Calculated properties

At the r2SCAN+rVV10 shifted to the HSE06 gap level, C9H11CdCl2NO6 (P-1) shows an energy at which direct absorption first reaches 1 per micrometre of 4.30 eV, a theoretical blueshift of the absorption onset from the bandgap of 0.05 eV, an energy at which direct absorption first reaches 10 per micrometre of 4.56 eV, an optical absorption coefficient for vertical transitions at a wavelength of 589 nm of 0.00 per μm and a η_max of an ideal 0.5 μm thick solar cell (direct transitions only) of 0.0 %.
At the r2SCAN meta-GGA level, Ti5B2Se (I4/mcm, #140) shows a Ti 3d partial density of states at the Fermi level per eV per Ti atom of 1.00, a B 2p partial density of states at the Fermi level per eV per B atom of 0.10 and a Se 4p partial density of states at the Fermi level per eV per Se atom of 0.032.